DFT results

* Ba3O9SrTe2 (P-3m1, trigonal): r2SCAN interband ε2 (3 eV) 0.32, interband ε2 (5 eV) 1.5
* C32H30N2O8 (P1, triclinic): r2SCAN+rVV10 formation energy -0.2 eV per atom
* MnPt4Sc3 (P4/mmm, tetragonal): r2SCAN mean Bader charge (Sc) 1.69 e, mean Bader charge (Mn) 0.97 e, mean Bader charge (Pt) -1.51 e
* AlMnTi (Amm2, orthorhombic): r2SCAN nearest neighbours (Mn–Mn) 2.38 Å, nearest neighbours (Al–Al) 2.46 Å, nearest neighbours (Mn–Al) 2.47 Å, nearest neighbours (Ti–Mn) 2.90 Å, nearest neighbours (Ti–Al) 2.91 Å